When the reaction Ru(chd)(CO)3 → Ru(chd)(CO)2* + CO* (Ru(chd)(CO)3 = tricarbonyl(1,3-cyclohexadiene)ruthenium) at a full inhibitor layer of aniline (bound by aniline → C6H6N* + ½ H2; 1.9 per nm²), less one molecule per cell, on clean Ru(0001) (cell footprint 1.57 nm², gas pressure set to 10 Pa) is calculated with transition-state theory on rev-vdW-DF2//r2SCAN+rVV10 (remark: not checked against measurements; with estimated vibrations), the log10 of the net rate per site in s⁻¹ at 150 °C, ignoring competing reactions is 4.2, the log10 of the net rate per site in s⁻¹ at 250 °C, ignoring competing reactions is 4.1 and the log10 of the net rate per site in s⁻¹ at 350 °C, ignoring competing reactions is 4.0.
When the reaction O-H* + Ru(tmm)(CO)3 → O-Ru(CO)3(tmm·H)* (Ru(tmm)(CO)3 = tricarbonyl(trimethylenemethane)ruthenium) at a full inhibitor layer of butanoic acid (bound by nPrCOOH + OH* → C4H7O2* + H2O; 0.7 per nm²) on amorphous SiO₂ with a methylated surface, used as a model of SiOCH, having 2.8 Si-CH₃ and 1.4 OH per square nanometer (cell footprint 1.45 nm², gas pressure set to 10 Pa) is calculated with transition-state theory on r2SCAN+rVV10 (remark: not checked against measurements; one patch of a glass that a learned potential made; the product can fall back, so it assumes a further step that takes 1 s; the slab may have a lower form; with estimated vibrations), the log10 of the net rate per site in s⁻¹ at 150 °C, ignoring competing reactions is -27.9, the log10 of the net rate per site in s⁻¹ at 250 °C, ignoring competing reactions is -25.2 and the log10 of the net rate per site in s⁻¹ at 350 °C, ignoring competing reactions is -23.4.
We ran transition-state theory on rev-vdW-DF2//r2SCAN+rVV10 on the reaction Hf(NMe2)4 → C8H23HfN4* + H* (by C-H scission; Hf(NMe2)4 = tetrakis(dimethylamido)hafnium) at a full inhibitor layer of HCOOH (bound by HCOOH → CHO2* + ½ H2; 6.7 per nm²), less one molecule per cell, on bare Cu(111) (1.48 nm² cell, gas at 10 Pa) (remark: not checked against measurements; an unconfirmed saddle; assumes that the H is carried off; the inhibitors move aside, over an unknown barrier; with estimated vibrations) and found that its log10 of the net rate per site in s⁻¹ at 150 °C, ignoring competing reactions is 4.1, its log10 of the net rate per site in s⁻¹ at 250 °C, ignoring competing reactions is 3.5 and its log10 of the net rate per site in s⁻¹ at 350 °C, ignoring competing reactions is 2.3.
We ran transition-state theory on r2SCAN+rVV10 on the reaction Mo(C6H6)2 → C12H11Mo* + H* (by C-H scission) at a full inhibitor layer of acetylacetone (enol) (bound by Hacac → C5H7O2* + ½ H2; 2.7 per nm²) on clean W(110) (cell footprint 1.48 nm², gas pressure set to 10 Pa) (remark: not checked against measurements; a structure isn't fully relaxed; assumes that the H is carried off; from a constrained structure, not a true saddle; the top may be a constrained point on the way into the layer; with estimated vibrations) and found that its log10 of the net rate per site in s⁻¹ at 150 °C, ignoring competing reactions is -30.9, its log10 of the net rate per site in s⁻¹ at 250 °C, ignoring competing reactions is -25.3 and its log10 of the net rate per site in s⁻¹ at 350 °C, ignoring competing reactions is -21.5.
We ran transition-state theory on r2SCAN+rVV10 on the reaction Mo(PhEt)2 → C16H19Mo* + H* (by C-H scission, on the surface's metal atoms; Mo(PhEt)2 = bis(ethylbenzene)molybdenum) at a full inhibitor layer of trimethoxy(propyl)silane (bound by Si(nPr)(OMe)3 → SiC5H13O2* + CH3O*; 1.7 per nm²), less one molecule per cell, on TiN(100) (clean surface) (cell footprint 1.78 nm², gas pressure set to 10 Pa) (remark: not checked against measurements; an unconfirmed saddle; its electronic state is in doubt; with estimated vibrations) and found that its log10 of the net rate per site in s⁻¹ at 150 °C, ignoring competing reactions is -3.6, its log10 of the net rate per site in s⁻¹ at 250 °C, ignoring competing reactions is -3.3 and its log10 of the net rate per site in s⁻¹ at 350 °C, ignoring competing reactions is -3.0.
We ran transition-state theory on rev-vdW-DF2//r2SCAN+rVV10 on the reaction N-H* + MoF6 → N-MoF5* + HF at a full inhibitor layer of acetic acid (bound by AcOH + NH2* → C2H3O2* + NH3; 4.3 per nm²), less one molecule per cell, on amorphous Si3N4 with 4.3 NH2 and 4.3 NH per nm² (1.16 nm² cell, gas at 10 Pa) (remark: not checked against measurements; its edge-sharing tetrahedra may be unusually reactive; one patch of a glass that a learned potential made; the slab has a lower form; with estimated vibrations) and found that its log10 of the net rate per site in s⁻¹ at 250 °C, ignoring competing reactions is -6.0, its log10 of the net rate per site in s⁻¹ at 400 °C, ignoring competing reactions is -4.7 and its log10 of the net rate per site in s⁻¹ at 550 °C, ignoring competing reactions is -3.9.
We ran transition-state theory on ωB97M-V//r2SCAN+rVV10 on the reaction O-H* + ZrCp(NMe2)3 → O-Zr(C5H5)(NMe2)2* + HNMe2 (ZrCp(NMe2)3 = (cyclopentadienyl)tris(dimethylamido)zirconium) on amorphous HfO₂ with 6.7 OH/nm² (cell footprint 1.19 nm², gas pressure set to 10 Pa) (remark: r2SCAN+rVV10 missed its lab check on sticking probabilities; an upper limit; includes a rearrangement of the surface; no saddle was found; one patch of a glass that a learned potential made) and found that its log10 of the net rate per site in s⁻¹ at 150 °C, ignoring competing reactions is 4.2, its log10 of the net rate per site in s⁻¹ at 250 °C, ignoring competing reactions is 4.1, its log10 of the net rate per site in s⁻¹ at 350 °C, ignoring competing reactions is 4.1 and its log10 of the net rate per site in s⁻¹ at 450 °C, ignoring competing reactions is 4.0.
When the reaction MoCl5 → MoCl5* (between the inhibitors) at a full inhibitor layer of butanethiol (bound by BuSH → C4H9S* + ½ H2; 5.9 per nm²), less one molecule per cell, on clean Mo(110) (cell footprint 1.54 nm², gas pressure set to 10 Pa) is calculated with transition-state theory on rev-vdW-DF2//r2SCAN+rVV10 (remark: not checked against measurements; from a constrained structure, not a true saddle; its electronic state is in doubt; the adsorbed precursor is ionized, so this holds only at about one per cell; the inhibitors move aside, over an unknown barrier; the top may be a constrained point on the way into the layer; with estimated vibrations), the log10 of the net rate per site in s⁻¹ at 250 °C, ignoring competing reactions is 4.1, the log10 of the net rate per site in s⁻¹ at 400 °C, ignoring competing reactions is 4.1 and the log10 of the net rate per site in s⁻¹ at 550 °C, ignoring competing reactions is 3.9.